Computed values

FeMn₂As (F4̄3m, no. 216), -1% uniaxial strain along [111] by GGA-PBEsol -> density of states within about 0.2 eV of the Fermi level 0.777 states/eV per atom, mean Fermi velocity 1.671 10⁵ m/s, spin polarisation near the Fermi level 96.84 %, largest spin moment on one atom 2.617 μB, energy relative to the unstrained cell 1.206 meV/atom, uniaxial stress, positive in tension -3.426 GPa
Y2Pt5Si2 (P4/mmm) by r2SCAN meta-GGA (remark: doubtful) -> density of states within about 0.2 eV of the Fermi level 0.358 states/eV per atom
CuAgRu₆ (C2/m, no. 12) by HSE06 hybrid DFT -> formation energy 0.52 eV per atom
Ni₆PdCo₂Fe₃ (Pm, no. 6) by PET-OMat-S (machine-learned potential) (remark: without LO-TO splitting) -> highest zone-center phonon frequency 281 cm⁻¹